First-principles data

RPBE run on intergranular carbon diffusion along the Σ3(111)[1-10] symmetrical tilt boundary in fcc iridium (remark: the same calculation in r2SCAN missed its lab check) finished: diffusion barrier of interstitial C along [1-10] = 1.19 eV, diffusion barrier of interstitial C along [11-2] = 1.19 eV
RPBE run on C diffusion along the Σ5 (310)[001] symmetric tilt grain boundary in fcc Cu (remark: the same calculation in r2SCAN missed its lab check) finished: diffusion barrier of interstitial C along [001] = 0.63 eV, diffusion barrier of interstitial C along [1-30] = 0.97 eV